Calculated properties

| Formula | Space group | Case | Functional | Remark | Result |
|---|---|---|---|---|---|
| amorphous InGaZnO4 of low density (4.75 g/cm³) | - | Ga atom (bonded to 4 O at 1.82 to 1.87 Å) (the lower in coupling of 2 such), defect-free, quenched sample 5 | HSE06 on r2SCAN geometries | such values missed their lab check; a learned potential made the glass | nuclear quadrupole coupling constant C_Q of ⁷¹Ga -13.2 MHz |
| amorphous SiO$_2$ surface bearing 4.1 OH per square nanometre | - | etch step (*O)2SiF(OH) + HF(g) + NH3(g) → (*O)SiF2(OH) + *OH + NH3(g) (HF breaking the Si-O back bond, with NH3 as the proton's relay), Si site, starting bonds (Å): F 1.59, O 1.59, O 1.61, O 1.63, cell 1.45 nm² | r2SCAN+rVV10 | one patch of a glass that a learned potential made; one site of one small amorphous model; the reference surface relaxed to a lower form; the surface is metastable, as it has a lower form | length of the Si–F bond formed in the reaction, in the product geometry 1.58 angstrom; length of the O–H bond formed in the reaction, in the product geometry 0.96 angstrom |
| single Co adatom on the Ir(100) surface | - | - | transition-state theory on PBEsol with r2SCAN+rVV10's prefactor | the same calculation in r2SCAN+rVV10 missed its lab check on barriers | hop frequency per pathway in the easiest direction at 25 °C 0.00011 s⁻¹; hop frequency per pathway in the easiest direction at 100 °C 0.24 s⁻¹; hop frequency per pathway in the easiest direction at 250 °C 1600 s⁻¹; hop frequency per pathway in the easiest direction at 400 °C 210000 s⁻¹ |
| gaseous Sn(OH)3 | - | name: trihydroxotin | ωB97M-V//ωB97X-D3(BJ) | - | ΔE for cation relaxation from the neutral equilibrium structure -1.09 eV; anion relaxation energy (E$_{relaxed}$ − E$_{neutral}$ geometry) -0.81 eV |
| the gas-phase reaction AsMe2(tBu) → AsMe2 + tBu | - | - | a collision-limit estimate on PBE0-D3(BJ) | not checked against measurements | upper limit of log10 k∞ (k∞ in s⁻¹) at 200 °C -4.6; upper limit of log10 k∞ (k∞ in s⁻¹) at 300 °C -0.3; upper limit of log10 k∞ (k∞ in s⁻¹) at 400 °C 2.7 |
| Pca2_1 HfO$_2$ (011) slab in vacuum (10 cation layers) | - | bulk P ∥ c, clean slab | r2SCAN+rVV10 | not checked against measurements; includes the effect of the field from its faces' net charge; it may have no barrier to the lower form; only metastable | surface excess energy per unit area relative to the parent crystal, averaged over both sides 2.254 J/m^2; energy with respect to the bulk monoclinic (P21/c) phase 567.2 meV per cation; E − E$_{min}$ (E$_{min}$: lowest energy found for this film) 87 meV per cation |
| the aqueous cleavage of the Si-O bond of Si(CH3)3-OSi(OH)3 (a cluster model of a silylated oxide or low-k film) by H2F3⁻ | - | 3 further explicit waters, etchant at 1 mol/L, an alternative to the lowest path found, associative path | ωB97M-V/SMD//B3LYP-D4 | this method missed its lab check | overall free-energy barrier ΔG‡ (25 °C, largest climb from the reactants or any earlier minimum) 86.7 kJ/mol |
| N vacancy with added H near the interface of pseudomorphic Al0.25Ga0.75N on GaN(0001) | - | 1.6 Å from the Al$_{0.25}$Ga$_{0.75}$N/Ga-face GaN(0001) interface (interface 1), on the GaN side | DFT (r2SCAN) | one site in one model; not checked against measurements | energy released on binding a free H atom, with the defect in charge state 0 both before and after 2.31 eV; H binding energy relative to the gas-phase atom (positive when bound, electron chemical potential at the GaN CBM) 2.26 eV |
| aqueous conversion of [TaOF3(OH)(H2O)]⁻ (distorted octahedral, singlet) to [TaOF3(OH)]⁻ (square pyramidal, singlet) | - | water in the balanced reaction taken as liquid | ωB97M-V/SMD//B3LYP-D4 with no outer waters | not checked against measurements | ΔG° at 25 °C 13.9 kJ/mol |
| cubic BAs | F-43m | interstitial F, charge +1, no free-carrier scattering, 1e20 defects/cm³ | r2SCAN + T-matrix and Boltzmann transport | this method missed its lab check on dopants that give free carriers; rough, as an atom is too loosely held to be harmonic; its structure depends on the supercell's size | κ$_{lat}$ at room temperature with defect-induced IFC changes alone (defect mass set to zero) 171 W m-1 K-1 |
| Si | - | Zn$_\text{Si}$-F$_\text{i}$ associate, charge 0, spin 1/2, about Cs symmetry, nucleus: F with 1 Si at 1.65 Å and 1 Zn at 2.07 Å, part of the defect, 2.89 Å from the atom with the most spin | r2SCAN on HSE06 geometries | - | local spin population from Voronoi analysis 0.017 electrons |
| H$_2$S adsorbed on a fluorinated α-Al$_2$O$_3$(1$\bar{1}$02) surface bearing 8.2 terminal F/nm² and 8.2 bridging F/nm² | - | adsorbed as the whole molecule, 0.82 per square nanometre | r2SCAN+rVV10 | the surface is metastable, as it has a lower form; a bond of the surface opens | shortest bond from adsorbate S to surface Al 2.45 angstrom; S-H(ads)···F hydrogen bond length (shortest, H···F) 1.88 angstrom; largest change in S-H bond length on adsorption 0.021 angstrom |
| manganese at the Σ5 (310)[001] symmetric tilt grain boundary in bcc molybdenum | - | X_Mo substitutional at the GB, distance to GB plane 2.1 Å, one X atom per 0.78 nm² | DFT (r2SCAN) | this method missed its lab check | energy change on moving the solute from a substitutional site in bulk Mo to the segregation site -0.07 eV |
| the gas-phase ion-pair formation e⁻ + Rh(OH) → Rh⁺ + OH⁻ + e⁻ | - | - | B2GP-PLYP-D3(BJ)//ωB97X-D3(BJ) | not checked against measurements; an atom's spin-orbit lowering may be too small | thermochemical threshold at 0 K 8.62 eV |
| 2H-WSe$_2$ (P63/mmc) substitutionally doped with arsenic to 3.2×10²⁰ cm⁻³ (1% of the selenium sites) | - | layered crystal in bulk form, neutral dopant superlattice, r2SCAN+rVV10 cell parameters of the undoped host, SOC excluded | TASK on r2SCAN+rVV10 geometries | the same calculation in HSE06 missed its lab check; the sampled k-points may miss some valleys | optical effective mass of the valence-band holes 0.850 m_0; unscreened plasma frequency 0.723 eV |
| the gas-phase reaction LiEt → Li + Et | - | - | PBE0-D3(BJ) | - | Li-C bond distance to the departing ligand in the reactant complex 1.981 angstrom; total Wiberg-Mayer bond order to the leaving ligand 0.46; relaxed force constant of the bond that breaks 104 N/m; net Bader charge on the leaving group in the reactant -0.89 e; electronic dissociation energy with fragments kept at their geometries in the reactant 196 kJ/mol |
| the reaction Al(CH3CH(CH2)CH3)Cl* → Al(CH3CH(CH2)CH3)* + Cl* on Al-terminated θ-CuAl2(001) | - | - | r2SCAN+rVV10//rev-vdW-DF2 | this method puts whole depositions too far uphill | reaction energy with each species adsorbed separately 0.25 eV |
| zinc-blende ZnS(110), with one H2S for each top Zn, a third of them split into SH and H | - | band of the rock of SH2 bonded to Zn (mixed with the bend of SH bonded to Zn; the lower in wavenumber of 2 such; 3 modes per cell), 1.2 nm² cell | r2SCAN+rVV10 | - | intensity-weighted mean harmonic frequency 596 cm-1; ω$_{harm}$ (D in place of H) 428 cm-1 |
| pristine TiN(100) | - | reaction RuCp2 → C10H9Ru* + H* (by C-H scission, on the surface's metal atoms; RuCp2 = bis(cyclopentadienyl)ruthenium), slab cell with a surface area of 1.16 nm² | r2SCAN+rVV10 | not checked against measurements; a structure isn't fully relaxed | reaction energy to the adsorbed products, relative to the separated reactants 0.62 eV |
| orthorhombic antipolar HfO$_2$ (space group No. 61, Pbca) containing calcium on 3.12% of its cation sites and charge-balancing oxygen vacancies on 1.56% of its O sites | - | in-plane cell vectors of the polar phase's (001) plane scaled by -1% biaxial strain, own orientation of lowest energy, one special quasi-random Hf$_{31}$CaO$_{63}$ cell | DFT (r2SCAN) | not checked against measurements | energy relative to the polar orthorhombic Pca2_1 film -20.2 meV per formula unit |
| surface reaction CH$_3$NH* → CH$_3$N* + H* on the Si-terminated PtSi(011) surface (axes b < a < c) | - | - | RPBE//rev-vdW-DF2 | - | activation energy from the adsorbed reactant 1.86 eV |
| polar orthorhombic (space group No. 29) Hf$_{0.5}$Zr$_{0.5}$O$_2$ co-substituted with Al (6.25% of cation sites) and Gd (6.25% of cation sites) plus compensating O-site vacancies (3.12% of O sites) | - | stress-free, one Hf$_{14}$Zr$_{14}$Al$_2$Gd$_2$O$_{62}$ SQS, monodomain, 1 = long axis, 3 = polarization direction with fluorite as the nonpolar reference | DFT-LDA | not checked against measurements; uncertain, as one strain is very soft | piezoelectric strain coefficient d$_{31}$ 6.5 pm/V; piezoelectric strain coefficient d$_{32}$ -1.7 pm/V; piezoelectric strain coefficient d$_{15}$ -28.1 pm/V; piezoelectric strain coefficient d$_{24}$ 96.1 pm/V |
| the gas-phase dissociative ionization e⁻ + c-C5H10 → C5H9⁺ (SMILES [CH]1CCCC1) + H + 2 e⁻ | - | parent molecule: cyclopentane | PBE0-D3(BJ)//ωB97X-D3(BJ) | - | thermochemical threshold at 0 K 11.01 eV |
| beta-Si3N4 | P63/m | C on N's site next to P on Si's site, charge -1, spin 1/2, on the N site with 3 Si at a mean 1.74 Å, about Cs symmetry, nucleus: N with 1 P at 1.73 Å and 2 Si at 1.73 to 1.75 Å, 1.73 Å from the atom with the most spin | hybrid DFT (HSE06) | this charge is never the stable one | p-orbital spin population in the atom's PAW sphere 0.003 electrons |